Computed values

crystal	symmetry	system	functional	remark	result
Ti6CuRhPt4	Cmmm, orthorhombic	-	DFT (r2SCAN)	-	volume per atom 15.0 Å³ per atom
ordered Mg0.5Cd0.5Se0.5Te0.5	R3m, rhombohedral	-2% biaxial strain in the (10-10) plane	hybrid DFT (HSE06)	-	volume per atom 30.2 Å³ per atom
SnGe12Si	R3m, rhombohedral	-	PET-OMAD-S (machine-learned potential)	without LO-TO splitting	highest Γ-point phonon frequency 376 cm-1
SrTiH4	R-3m, rhombohedral	-	DFT (r2SCAN)	-	volume per atom 10.7 Å³ per atom
Cu2CrSe4	I-42m, tetragonal	-1% uniaxial strain along [001]	hybrid DFT (HSE06)	-	theoretical smallest direct gap 1.062 eV
Sn3GeO8	Immm	-	hybrid DFT (HSE06)	-	cell length a 6.224 Å; unit cell dimension b 6.607 Å; unit-cell parameter c 6.625 Å; theoretical density 6.787 g cm⁻³; mean nearest-neighbor separation 1.960 Å; minimum first-shell distance around O 1.906 Å
La2Sc3LuO9	P3m1, trigonal	on the lattice of La2Y3LuO9	hybrid DFT (HSE06)	-	theoretical E_g 4.84 eV
MgNbCo4Ga2	P4/mmm, tetragonal	-	DFT (r2SCAN)	-	reflectivity at 589 nm 52.47 %; n(589 nm) 4.185; n(193 nm) 1.855; k (193 nm) 2.079
L12 PdCu3	Pm-3m, cubic	+1.5% uniaxial strain along [110]	PET-OMat-S (machine-learned potential)	-	E(ε) − E(0) 1.297 meV/atom; uniaxial stress (+ tensile, − compressive) 2.090 GPa
Fr9SbAs2	Immm, orthorhombic	-	HISS	-	theoretical E_g 0.49 eV
TaPt4S7Se3	P3m1	-	MS0	doubtful: it includes the strain energy of another functional's geometry	E_f -0.46 eV per atom
ordered TiP0.25Sb0.625As0.125	Fmm2, orthorhombic	-	DFT (PBEsol)	-	E_f -0.68 eV per atom
Ca2Pd2Zn	Immm	+3.6% shear strain between [010] and [100]	DFT (PBEsol)	-	mean density of states in a window of roughly ±0.2 eV centred on E_F 0.410 states/eV per atom; E(ε) − E(0) 3.078 meV/atom; τ 1.414 GPa
Fe3CoPtNi7	Pmmm, orthorhombic	-1% biaxial strain in the (001) plane	hybrid DFT (HSE06)	-	net spin moment 1.50 μB/atom
Cd2ZnSSe2	Cmc2_1, orthorhombic	+2.4% uniaxial strain along [100], other dimensions held	hybrid DFT (HSE06)	-	theoretical E_g 1.94 eV
In2Al5As6P	R3m, rhombohedral	-	DFT (PBEsol)	-	directionally averaged hole effective mass (harmonic mean) 0.239 m₀
ordered Ba3Mo0.5W0.5O6	R-3, rhombohedral	-2% biaxial strain in the (10-10) plane	DFT (r2SCAN)	-	theoretical smallest direct gap 2.947 eV
AgAlTe2	Pna21	-	MACE-MPA-0 (machine-learned potential)	-	bulk modulus K 40 GPa
LaHfSbO6	P312, trigonal	+1% biaxial strain in the (11-20) plane	DFT (LDA)	-	E(ε) − E(0) 1.423 meV/atom; mean in-plane stress (negative in compression) 1.861 GPa
ZrTi4Co	P4/mmm, tetragonal	-	SevenNet-l3i5 (machine-learned potential)	-	volume per atom 17.3 Å³ per atom
MgCdZn5O7	R3m, rhombohedral	-	MACE-MPA-0 (machine-learned potential)	without LO-TO splitting	highest Γ-point phonon frequency 578 cm-1
Ag4Au5Pd	P2/m, monoclinic	-	DFT (PBEsol)	-	E_f -0.08 eV per atom
KSmSe2	R-3m, rhombohedral	+2% uniaxial strain along [11-20]	DFT (PBEsol)	-	theoretical E_g 0.00 eV
ordered Sn0.4Ge0.3Si0.3	Imm2, orthorhombic	-4.5% biaxial strain in the (001) plane	DFT (LDA)	-	mean density of states in a window of roughly ±0.2 eV centred on E_F 0.111 states/eV per atom; E(ε) − E(0) 39.69 meV/atom; mean in-plane stress (negative in compression) -5.669 GPa